DFT results

- MgAg(111) (Pm-3m)/WS2(0001) (P6_3/mmc) interface: r2SCAN+rVV10 with HSE06 band edges (remark: this method failed a lab check: a barrier's change between two metals on one substrate) electron barrier 0.44 eV, hole barrier 1.06 eV
- monolayer SnSe2 stacked on monolayer PtTeS: r2SCAN+rVV10 with HSE06 band edges electron barrier from the lower sheet into the upper 0.106 eV
- Ni3Si/Si(001) interface, with Y segregated at the interface: r²SCAN interface energy 0.23 J/m²
- monolayer In2Se3-tet stacked on monolayer WSe2: r2SCAN+rVV10 with HSE06 band edges (remark: this method failed a lab check: barrier for holes) hole barrier from the lower sheet into the upper 0.236 eV
- film of MgPdF6(01-12) (R-3) on AlN(11-20) (P6_3mc): r2SCAN+rVV10 with HSE06 band edges valence offset (film less substrate) -1.85 eV, conduction offset (film less substrate) -3.26 eV
- YSF(0001) (P6_3/mmc) covered by InSe(0001) (P6_3/mmc): r2SCAN+rVV10 work of separation 0.34 J/m², shortest distance across 3.12 Å, interface dipole -0.64 eV
- film of MnF2(110) (P4_2/mnm) on Si2CN4(100) (Aea2): r2SCAN+rVV10 with HSE06 band edges valence offset (film less substrate) -0.05 eV, conduction offset (film less substrate) -1.00 eV
- monolayer In2Se3-tet stacked on monolayer PtS2: r2SCAN+rVV10 with HSE06 band edges (remark: this method failed a lab check: barrier for holes) hole barrier from the lower sheet into the upper -1.364 eV
- BN(0001) (P6_3/mmc) covered by BaAgSb(0001) (P6_3/mmc): r2SCAN+rVV10 work of separation 0.32 J/m², shortest distance across 3.19 Å, interface dipole 0.04 eV
- V3Pd/InAs(001) interface: r²SCAN interface energy 0.65 J/m²
- VSi3 on amorphous ZrO2: r2SCAN with HSE06 band edges (remark: a learned potential made the glass; doubtful) hole barrier 3.957 eV
- CaSe(100) (Fm-3m) covered by Ti9Se2(010) (Pbam): r2SCAN+rVV10 shortest distance across 2.76 Å, interface dipole 1.23 eV
- IrSn/AlGaSb2(110) interface: r²SCAN interface energy 0.23 J/m²
- Pnma SrRuO3(010) on Cmcm YGe3(010): r2SCAN+rVV10 work of separation 5.32 J/m², shortest distance across 2.15 Å, contact potential 2.08 eV
- Ir(111) bonded to LaGaO3(100): r2SCAN+rVV10 with HSE06 band edges electron barrier 2.50 eV
- Ba2In2O5(100) (Ima2) covered by V8N(110) (P4_2/mnm): r2SCAN+rVV10 (remark: this method failed a lab check: work of separation) work of separation 3.87 J/m²
- V3Ir/BP(110) interface: r²SCAN interface energy 1.56 J/m²
- BeCo on amorphous ZrO2: r²SCAN (remark: a learned potential made the glass; this method failed a lab check: effective work function on HfO₂) effective work function 4.165 eV
- As2O5(100) (P2_12_12_1) covered by AlSb(100) (F-43m): r2SCAN+rVV10 work of separation 2.88 J/m², shortest distance across 1.72 Å, interface dipole -1.09 eV
- Sr(111) on Ta-ended Ta2N(0001) (ε-Fe2N structure): r2SCAN+rVV10 work of separation 2.18 J/m², work of adhesion (at most twice the metal's surface energy) 0.86 J/m², contact angle 0 degrees, spacing 2.86 Å
- monolayer HfSSe stacked on monolayer CdI2: r2SCAN+rVV10 binding energy 11.37 meV/Å², spacing 3.63 Å, interface dipole 0.096 eV
- Pnma GdScO3(110) on I41/amd BaCu2O2(100): r2SCAN+rVV10 with HSE06 band edges (remark: 4f levels left out) valence offset (film less substrate) -1.83 eV, conduction offset (film less substrate) 1.87 eV
- largely disordered HfLu on an a-HfO2 substrate: r²SCAN (remark: a learned potential made the glass) work function of the parted electrode 3.369 eV, unrelaxed work of separation 4.426 J/m²
- HfRh/AlN(000-1) interface: r²SCAN interface energy 1.66 J/m²
- GaMo on an a-Al2O3 substrate: r²SCAN (remark: a learned potential made the glass) work function of the parted electrode 4.353 eV, unrelaxed work of separation 0.789 J/m²
- Tl3W on an a-Al2O3 substrate: r2SCAN with HSE06 band edges (remark: a learned potential made the glass; doubtful) hole barrier 4.347 eV
- LaLuO3/BaSn0.25Zr0.75O3, (001) orientation, at the in-plane lattice constant of LaLuO3: a dielectric-dependent hybrid+SOC hole barrier from the first layer into the second 0.734 eV, calculated first layer's gap 6.562 eV, calculated second layer's gap 5.441 eV
- MgPd/diamond(001) interface: r²SCAN interface energy 4.58 J/m²
- In_Ge or In_Si at the SiO2/Si0.75Ge0.25(001) interface, 1.66×10¹⁴ per cm²: r²SCAN (remark: energies inside the insulator are largely the cost of charging the slab; an idealized interface; this method failed its lab check) energy relative to the main interface site (in place of Ge, in the interior of Si0.75Ge0.25) 0.16 eV, energy relative to the main interface site (in place of Si, in the interior of Si0.75Ge0.25) 0.12 eV, energy relative to the main interface site (in place of Si, in the sixth atomic layer of Si0.75Ge0.25) 0.07 eV, energy relative to the main interface site (in place of Si, in the third atomic layer of Si0.75Ge0.25) 0.00 eV, energy relative to the main interface site (in place of Ge, in the third atomic layer of Si0.75Ge0.25) 0.00 eV, energy relative to the main interface site (in place of Ge, in the second atomic layer of Si0.75Ge0.25) 0.16 eV
- I41/amd YVO4(100) on Fm-3m PbS(111): r2SCAN+rVV10 with HSE06 band edges valence offset (film less substrate) -4.20 eV
- V3Si/Si(111) interface, with P segregated at the interface: r²SCAN interface energy 0.54 J/m²
- film of CdGeAs2(101) (I-42d) on Cu2HgSiTe4(001) (I-42m): r2SCAN+rVV10 with HSE06 band edges valence offset (film less substrate) -0.18 eV, conduction offset (film less substrate) -0.42 eV